DFT results

Calculations on InAgNi (#74) with r²SCAN+rVV10 yield a near-Fermi-level density of states (DOS, window half-width ≈ 0.2 eV) of 0.438 states/eV per atom.

Calculations on ZnInV4C2 (#187) with WC yield a near-Fermi-level density of states (DOS, window half-width ≈ 0.2 eV) of 0.484 states/eV per atom.

Calculations on PbZnTi2 (#123) with MS-B86bl yield a near-Fermi-level density of states (DOS, window half-width ≈ 0.2 eV) of 0.710 states/eV per atom and a Fermi-surface average of v_F of 3.851 10⁵ m/s.

Calculations on RhNiMg4 (#65) with r²SCAN-L yield a near-Fermi-level density of states (DOS, window half-width ≈ 0.2 eV) of 0.403 states/eV per atom.

Calculations on Zn6InZr2 (#191) with AM05 yield a near-Fermi-level density of states (DOS, window half-width ≈ 0.2 eV) of 0.496 states/eV per atom.

With GGA-PBEsol, we obtain for NbScP2 (#160) a near-Fermi-level density of states (DOS, window half-width ≈ 0.2 eV) of 0.099 states/eV per atom, a Hill shear modulus of 88.34 GPa, a modulus of elasticity (Hill average) of 220.0 GPa, an elastic stiffness constant C11 of 235.0 GPa, an elastic stiffness constant C12 of 81.78 GPa and an elastic stiffness constant C13 of 103.1 GPa.

Calculations on InAg5 (#12) with WC yield a near-Fermi-level density of states (DOS, window half-width ≈ 0.2 eV) of 0.300 states/eV per atom.

With GGA-PBEsol, we obtain for AlNiCaSi2 (#119) (with the lattice vectors of CaPdAlSi2) a near-Fermi-level density of states (DOS, window half-width ≈ 0.2 eV) of 0.258 states/eV per atom.

With HSE06, we obtain for AlZn3Ni3 (#166) (remark: doubtful) a near-Fermi-level density of states (DOS, window half-width ≈ 0.2 eV) of 0.261 states/eV per atom.

With MS2, we obtain for AlZn2BaGe (#44) a near-Fermi-level density of states (DOS, window half-width ≈ 0.2 eV) of 0.271 states/eV per atom.

Calculations on Ga2CuRu (#123) (with the lattice vectors of RuIrGa2) with MS1 yield a near-Fermi-level density of states (DOS, window half-width ≈ 0.2 eV) of 0.432 states/eV per atom.

With WC, we obtain for AgIrRu2 (#47) a near-Fermi-level density of states (DOS, window half-width ≈ 0.2 eV) of 1.139 states/eV per atom and a Fermi-surface average of v_F of 3.422 10⁵ m/s.

Calculations on Ge3Si2C (#156) (under biaxial strain of +2.4% in the (11-20) plane) with LDA yield a near-Fermi-level density of states (DOS, window half-width ≈ 0.2 eV) of 0.106 states/eV per atom, a strain energy of 13.15 meV atom⁻¹ and an average in-plane stress (tensile positive) of 4.714 GPa.

Calculations on ordered Ba0.5Sr0.5 (#59) with HSE06 yield a near-Fermi-level density of states (DOS, window half-width ≈ 0.2 eV) of 1.066 states/eV per atom and a Fermi-surface average of v_F of 2.233 10⁵ m/s.

Calculations on Zn2PSe4 (#121) with HSE06 yield a near-Fermi-level density of states (DOS, window half-width ≈ 0.2 eV) of 0.380 states/eV per atom.

Calculations on Mo2TaVC2 (Cm) (on the lattice of Ti2TaVC2) with GGA-PBEsol yield a near-Fermi-level density of states (DOS, window half-width ≈ 0.2 eV) of 0.647 states/eV per atom, a direction-averaged Drude plasma frequency of 4.295 eV and a direction-averaged ρλ of 11.12 10⁻¹⁶ Ω m².

Calculations on AgLa2C (#166) with HSE06 yield a near-Fermi-level density of states (DOS, window half-width ≈ 0.2 eV) of 0.632 states/eV per atom and a Fermi-surface average of v_F of 3.599 10⁵ m/s.

Calculations on hexagonal iron germanide (#191) (-2.4% uniaxial strain parallel to [1-100]) with PBEsol+SOC yield a near-Fermi-level density of states (DOS, window half-width ≈ 0.2 eV) of 0.811 states/eV per atom, a highest spin moment of any atom of 1.577 μ_B and a largest orbital moment magnitude on any atom of 0.047 μ_B. As measured, unstrained FeGe (hexagonal, P6/mmm) has an ordered moment of 1.67 μB (for Fe, 4.2 K).

Calculations on Co3CdGe2 (#191) with PBEsol+SOC yield a near-Fermi-level density of states (DOS, window half-width ≈ 0.2 eV) of 0.929 states/eV per atom, a highest spin moment of any atom of 0.337 μ_B and a largest orbital moment magnitude on any atom of 0.028 μ_B.

With HSE06, we obtain for Ni3Rh2 (#139) (remark: doubtful: the cell isn't fully relaxed) a near-Fermi-level density of states (DOS, window half-width ≈ 0.2 eV) of 0.471 states/eV per atom, a degree of spin polarisation around E_F of -47.06 % and a highest spin moment of any atom of 1.211 μ_B.

Calculations on La2RhAuC (P4/mmm) with vdW-DF2 yield a near-Fermi-level density of states (DOS, window half-width ≈ 0.2 eV) of 0.563 states/eV per atom.

With SCAN+rVV10, we obtain for Cu5Ag (#123) a near-Fermi-level density of states (DOS, window half-width ≈ 0.2 eV) of 0.284 states/eV per atom.

With r²SCAN+SOC, we obtain for RuGe2 (#12) (at a pressure of 10 GPa) (remark: doubtful: the average over energy may be far from the value at the Fermi level itself, and can even change the other way) a near-Fermi-level density of states (DOS, window half-width ≈ 0.2 eV) of 0.159 states/eV per atom.

Calculations on MoPt (P4/nmm) with LDA yield a near-Fermi-level density of states (DOS, window half-width ≈ 0.2 eV) of 0.577 states/eV per atom and a Fermi-surface average of v_F of 5.697 10⁵ m/s.

Calculations on Al5N2As3 (Imm2) with HSE06 yield a near-Fermi-level density of states (DOS, window half-width ≈ 0.2 eV) of 0.023 states/eV per atom.

Calculations on MoZr4 (#87) with WC yield a near-Fermi-level density of states (DOS, window half-width ≈ 0.2 eV) of 1.269 states/eV per atom.

With GGA-PBEsol, we obtain for In2Ag2MgLa (#164) (with the lattice vectors of SrMgAg2In2) a near-Fermi-level density of states (DOS, window half-width ≈ 0.2 eV) of 0.619 states/eV per atom, a direction-averaged Drude plasma frequency of 4.534 eV, a basal-plane Drude plasma energy ħω_p of 4.746 eV, a c-axis Drude plasma frequency of 4.076 eV, a direction-averaged ρλ of 13.94 10⁻¹⁶ Ω m² and a basal-plane ρλ of 13.00 10⁻¹⁶ Ω m².

Calculations on Y2C electride (R-3m) with LDA yield a near-Fermi-level density of states (DOS, window half-width ≈ 0.2 eV) of 0.964 states/eV per atom and a Fermi-surface average of v_F of 2.194 10⁵ m/s.

Calculations on WReSe2Te2 (#156) with LDA+SOC yield a near-Fermi-level density of states (DOS, window half-width ≈ 0.2 eV) of 0.559 states/eV per atom and a highest spin moment of any atom of 0.001 μ_B.

With LDA, we obtain for Nb4C2SeSTe2 (Cm) (+1.5% biaxial strain in the (100) plane) a near-Fermi-level density of states (DOS, window half-width ≈ 0.2 eV) of 0.193 states/eV per atom.

With HSE12s, we obtain for ordered ZrS1.5Te0.5 (#156) a near-Fermi-level density of states (DOS, window half-width ≈ 0.2 eV) of 0.162 states/eV per atom.

With GGA-PBEsol, we obtain for MgSr2Ba (#123) (with the lattice vectors of BaSr2Zn) a near-Fermi-level density of states (DOS, window half-width ≈ 0.2 eV) of 1.284 states/eV per atom, a Fermi-surface average of v_F of 2.590 10⁵ m/s, a direction-averaged Drude plasma frequency of 2.969 eV, a basal-plane Drude plasma energy ħω_p of 3.127 eV, a c-axis Drude plasma frequency of 2.626 eV and a direction-averaged ρλ of 20.12 10⁻¹⁶ Ω m².